{"compound": "amorphous In-Zn oxide (In:Zn = 1:5)", "system": "O atom (neighbours Zn at 1.90 Å (which has 4 O), Zn at 1.92 Å (4 O), Zn at 1.96 Å (4 O), In at 2.22 Å (5 O)), defect-free, quenched sample 1, 1 eV broadening, energy scale calibrated to ZnO's measured peak", "method": "r2SCAN with half a core hole", "remark": "such values missed their lab check; a learned potential made the glass", "X-ray absorption onset E_onset at the O K edge (0.25 Mb criterion) [eV]": 532.21, "O K-edge absorption centroid position in the 528–548 eV window [eV]": 538.82, "1st peak energy in O K-XANES (of 3 peaks) [eV]": 534.5, "E_peak (O K-edge XAS, 2nd of 3 peaks) [eV]": 537.8, "energy of the 3rd of 3 peaks in the O K-edge XAS spectrum [eV]": 545.6}
{"compound": "InGaZnO4 quenched into the amorphous state at 270 K ps⁻¹", "system": "O atom (neighbours Ga at 1.83 Å (which has 4 O), Zn at 1.98 Å (4 O), In at 2.08 Å (5 O)), quenched sample #8, defects: none, rearranged to lower energy, broadening: 1 eV, energy calibration: measured ZnO peak", "method": "r2SCAN with a full core hole", "remark": "such values missed their lab check; a learned potential made the glass", "X-ray absorption onset E_onset at the O K edge (0.25 Mb criterion) [eV]": 531.78, "O K-edge absorption centroid position in the 528–548 eV window [eV]": 538.76, "1st peak energy in O K-XANES (of 3 peaks) [eV]": 534.2, "E_peak (O K-edge XAS, 2nd of 3 peaks) [eV]": 539.1, "energy of the 3rd of 3 peaks in the O K-edge XAS spectrum [eV]": 543.9}
{"compound": "amorphous In-Ga-Zn oxide (In:Ga:Zn = 2:1:2)", "system": "O atom (neighbours Ga at 1.86 Å (which has 4 O), In at 2.09 Å (4 O), In at 2.10 Å (6 O)), defect-free, quenched sample 7, 1 eV broadening, energy scale calibrated to ZnO's measured peak", "method": "r2SCAN with half a core hole", "remark": "such values missed their lab check; a learned potential made the glass", "X-ray absorption onset E_onset at the O K edge (0.25 Mb criterion) [eV]": 531.89, "O K-edge absorption centroid position in the 528–548 eV window [eV]": 538.48, "1st peak energy in O K-XANES (of 2 peaks) [eV]": 533.7, "E_peak (O K-edge XAS, 2nd of 2 peaks) [eV]": 536.0}
{"compound": "amorphous In-Ga-Zn oxide (In:Ga:Zn = 2:3:1)", "system": "O atom (neighbours Ga at 1.84 Å (which has 4 O), Ga at 1.86 Å (5 O), Zn at 1.92 Å (5 O)), defect-free, quenched sample 2, 1 eV broadening, energy scale calibrated to ZnO's measured peak", "method": "r2SCAN with a full core hole", "remark": "such values missed their lab check; a learned potential made the glass", "X-ray absorption onset E_onset at the O K edge (0.25 Mb criterion) [eV]": 532.81, "O K-edge absorption centroid position in the 528–548 eV window [eV]": 538.86, "1st peak energy in O K-XANES (of 3 peaks) [eV]": 534.6, "E_peak (O K-edge XAS, 2nd of 3 peaks) [eV]": 538.1, "energy of the 3rd of 3 peaks in the O K-edge XAS spectrum [eV]": 540.0}
{"compound": "a-InGaO (In:Ga = 1:2)", "system": "O atom (of a hydroxyl; neighbours Ga at 1.92 Å (which has 4 O), In at 2.13 Å (6 O); H at 0.976 Å; 0.98 Å from the defect) at interstitial H (charge +1; as a hydroxyl; nearest metals Ga at 2.5 Å, In at 2.6 Å, Ga at 2.7 Å, Ga at 2.8 Å and In at 3.2 Å), broadening width 1 eV, energies corrected to reproduce the experimental peak in ZnO", "method": "LAK with a full core hole on r2SCAN geometries", "remark": "such values missed their lab check; a learned potential made the glass", "X-ray absorption onset E_onset at the O K edge (0.25 Mb criterion) [eV]": 533.76, "O K-edge absorption centroid position in the 528–548 eV window [eV]": 539.49, "1st peak energy in O K-XANES (of 2 peaks) [eV]": 538.0, "E_peak (O K-edge XAS, 2nd of 2 peaks) [eV]": 544.5}
{"compound": "amorphous In-Ga-Zn oxide (In:Ga:Zn = 10:1:1)", "system": "mean spectrum of 8 random O atoms, defect-free, quenched sample 7, 1 eV broadening, energy scale calibrated to ZnO's measured peak", "method": "r2SCAN with half a core hole", "remark": "such values missed their lab check; a learned potential made the glass", "X-ray absorption onset E_onset at the O K edge (0.25 Mb criterion) [eV]": 531.34, "O K-edge absorption centroid position in the 528–548 eV window [eV]": 538.55, "1st peak energy in O K-XANES (of 2 peaks) [eV]": 533.5, "E_peak (O K-edge XAS, 2nd of 2 peaks) [eV]": 538.9}
{"compound": "a-InGaO (In:Ga = 2:1)", "system": "O atom (neighbours Ga at 1.85 Å (which has 4 O), In at 2.08 Å (4 O), In at 2.16 Å (6 O)), pristine structure from quench run 6, 1 eV line broadening, absolute energy scale set by the measured peak of ZnO", "method": "LAK with a full core hole on r2SCAN geometries", "remark": "such values missed their lab check; a learned potential made the glass", "X-ray absorption onset E_onset at the O K edge (0.25 Mb criterion) [eV]": 531.99, "O K-edge absorption centroid position in the 528–548 eV window [eV]": 538.13, "1st peak energy in O K-XANES (of 2 peaks) [eV]": 534.7, "E_peak (O K-edge XAS, 2nd of 2 peaks) [eV]": 536.6}
{"compound": "a-GaZnO (Ga:Zn = 1:1)", "system": "O atom (neighbours Ga at 1.81 Å (which has 4 O), Ga at 1.84 Å (4 O), Zn at 2.16 Å (4 O)), pristine structure from quench run 1, 1 eV line broadening, absolute energy scale set by the measured peak of ZnO", "method": "r2SCAN with half a core hole", "remark": "such values missed their lab check; a learned potential made the glass", "X-ray absorption onset E_onset at the O K edge (0.25 Mb criterion) [eV]": 532.35, "O K-edge absorption centroid position in the 528–548 eV window [eV]": 539.06, "1st peak energy in O K-XANES (of 2 peaks) [eV]": 537.6, "E_peak (O K-edge XAS, 2nd of 2 peaks) [eV]": 546.8}
{"compound": "a-InGaZnO (In:Ga:Zn = 2:1:3)", "system": "O atom (neighbours Ga at 1.91 Å (which has 4 O), Zn at 2.00 Å (4 O), Zn at 2.11 Å (4 O), In at 2.17 Å (4 O)), pristine structure from quench run 3, 1 eV line broadening, absolute energy scale set by the measured peak of ZnO", "method": "LAK with a full core hole on r2SCAN geometries", "remark": "such values missed their lab check; a learned potential made the glass", "X-ray absorption onset E_onset at the O K edge (0.25 Mb criterion) [eV]": 532.05, "O K-edge absorption centroid position in the 528–548 eV window [eV]": 538.43, "1st peak energy in O K-XANES (of 5 peaks) [eV]": 534.9, "E_peak (O K-edge XAS, 2nd of 5 peaks) [eV]": 537.1, "energy of the 3rd of 5 peaks in the O K-edge XAS spectrum [eV]": 539.8, "4th peak energy in O K-XANES (of 5 peaks) [eV]": 545.4}
{"compound": "a-GaZnO (Ga:Zn = 2:1)", "system": "O atom (of a hydroxyl; neighbours Zn at 1.91 Å (which has 4 O), Zn at 1.95 Å (4 O), Zn at 2.07 Å (4 O); H at 1.017 Å; 1.02 Å from the defect) at interstitial H (charge +1; as a hydroxyl; nearest metals Zn at 2.2 Å, Zn at 2.4 Å, Zn at 2.5 Å, Ga at 2.7 Å and Zn at 2.9 Å), broadening width 1 eV, energies corrected to reproduce the experimental peak in ZnO", "method": "r2SCAN with half a core hole", "remark": "such values missed their lab check; a learned potential made the glass", "X-ray absorption onset E_onset at the O K edge (0.25 Mb criterion) [eV]": 533.54, "O K-edge absorption centroid position in the 528–548 eV window [eV]": 540.74, "1st peak energy in O K-XANES (of 2 peaks) [eV]": 536.9, "E_peak (O K-edge XAS, 2nd of 2 peaks) [eV]": 541.3}
{"compound": "amorphous form of Ga2O3", "system": "O atom (neighbours Ga at 1.87 Å (which has 4 O), Ga at 1.91 Å (3 O), Ga at 1.95 Å (5 O); 3.55 Å from the defect) at an O vacancy (charge 0; the missing O was bonded to 4 Ga; nearest metals Ga at 2.0 Å, Ga at 2.1 Å, Ga at 2.3 Å, Ga at 2.3 Å and Ga at 3.1 Å), broadening width 1 eV, energies corrected to reproduce the experimental peak in ZnO", "method": "LAK with a full core hole on r2SCAN geometries", "remark": "such values missed their lab check; a learned potential made the glass", "X-ray absorption onset E_onset at the O K edge (0.25 Mb criterion) [eV]": 531.91, "O K-edge absorption centroid position in the 528–548 eV window [eV]": 538.75, "1st peak energy in O K-XANES (of 2 peaks) [eV]": 535.4, "E_peak (O K-edge XAS, 2nd of 2 peaks) [eV]": 539.7}
{"compound": "amorphous In-Ga oxide (In:Ga = 1:5)", "system": "O atom (neighbours Ga at 1.86 Å (which has 4 O), Ga at 1.87 Å (5 O), Ga at 2.09 Å (5 O)), defect-free, quenched sample 3, 1 eV broadening, energy scale calibrated to ZnO's measured peak", "method": "r2SCAN with half a core hole", "remark": "such values missed their lab check; a learned potential made the glass", "X-ray absorption onset E_onset at the O K edge (0.25 Mb criterion) [eV]": 532.84, "O K-edge absorption centroid position in the 528–548 eV window [eV]": 539.22, "1st peak energy in O K-XANES (of 2 peaks) [eV]": 534.8, "E_peak (O K-edge XAS, 2nd of 2 peaks) [eV]": 539.8}